Calculated properties

orthorhombic YZn3 in No. 63 by DFT-r2SCAN → CIELAB lightness 83, a* coordinate in CIELAB color space 0.00, b* value 7, C* (CIELAB color) 7
ZrTiZn6 in P-6m2 by DFT-r2SCAN → CIELAB lightness 75, a* coordinate in CIELAB color space 0.00, b* value 0.00, C* (CIELAB color) 0.00
orthorhombic BaRu2Si2 in No. 70 by DFT-r2SCAN → CIELAB lightness 74, a* coordinate in CIELAB color space -6, b* value -1, C* (CIELAB color) 6
HgS in P42/mnm by r2SCAN+rVV10 → CIELAB lightness 57, a* coordinate in CIELAB color space 0.00, b* value -3, C* (CIELAB color) 3
cubic CoRuSc2 in No. 225 by DFT-r2SCAN → CIELAB lightness 74, a* coordinate in CIELAB color space 4, b* value 4, C* (CIELAB color) 6
cubic AsLa4Se3 in No. 221 by r2SCAN+rVV10 → CIELAB lightness 51, a* coordinate in CIELAB color space -12, b* value -1, C* (CIELAB color) 12
PdGa6 in Cmcm by DFT-r2SCAN → CIELAB lightness 90, a* coordinate in CIELAB color space 0.00, b* value 1, C* (CIELAB color) 1
monoclinic CCa2Ru2Si2 in No. 12 by DFT-r2SCAN → CIELAB lightness 71, a* coordinate in CIELAB color space 2, b* value -4, C* (CIELAB color) 4
Au4In2SnSb in Fmmm by DFT-r2SCAN → CIELAB lightness 93, a* coordinate in CIELAB color space -1, b* value -1, C* (CIELAB color) 2
orthorhombic CaPtSn in No. 62 by DFT-r2SCAN → CIELAB lightness 73, a* coordinate in CIELAB color space 13, b* value 5, C* (CIELAB color) 14
monoclinic BMgPt3 in No. 5 by DFT-r2SCAN → CIELAB lightness 78, a* coordinate in CIELAB color space 2, b* value 3, C* (CIELAB color) 3
ZrNb5 in Cmmm by DFT-r2SCAN → CIELAB lightness 78, a* coordinate in CIELAB color space 3, b* value 0.00, C* (CIELAB color) 3
tetragonal AgAl6Ba in No. 123 by DFT-r2SCAN → CIELAB lightness 80, a* coordinate in CIELAB color space -1, b* value -4, C* (CIELAB color) 4
BaAg2Sn2 in C2/m by DFT-r2SCAN → CIELAB lightness 73, a* coordinate in CIELAB color space 0.00, b* value -5, C* (CIELAB color) 5
rhombohedral As8Te3 in No. 166 by r2SCAN+rVV10 → CIELAB lightness 86, a* coordinate in CIELAB color space 1, b* value -5, C* (CIELAB color) 5
SnMoO4 in I41md by DFT-r2SCAN → CIELAB lightness 42, a* coordinate in CIELAB color space -3, b* value -9, C* (CIELAB color) 10
CaPd5As2 in Immm by DFT-r2SCAN → CIELAB lightness 76, a* coordinate in CIELAB color space -2, b* value 6, C* (CIELAB color) 6
Ag4Zn8Ge in Pmm2 by DFT-r2SCAN → CIELAB lightness 90, a* coordinate in CIELAB color space -2, b* value 4, C* (CIELAB color) 5
tetragonal CuIn8Sc2 in No. 123 by DFT-r2SCAN → CIELAB lightness 85, a* coordinate in CIELAB color space 2, b* value 1, C* (CIELAB color) 2
MoIr2 in Pnma by DFT-r2SCAN → CIELAB lightness 83, a* coordinate in CIELAB color space 0.00, b* value -2, C* (CIELAB color) 2
orthorhombic AlCTa3 in No. 63 by DFT-r2SCAN → CIELAB lightness 77, a* coordinate in CIELAB color space 0.00, b* value 4, C* (CIELAB color) 4
monoclinic NbPdSi in No. 11 by DFT-r2SCAN → CIELAB lightness 77, a* coordinate in CIELAB color space 1, b* value -1, C* (CIELAB color) 1
tetragonal AgRh3Sb4Sr2 in No. 115 by DFT-r2SCAN → CIELAB lightness 72, a* coordinate in CIELAB color space 1, b* value 19, C* (CIELAB color) 19
monoclinic Au5Cu2Sr4 in No. 10 by DFT-r2SCAN → CIELAB lightness 75, a* coordinate in CIELAB color space 0.00, b* value 2, C* (CIELAB color) 2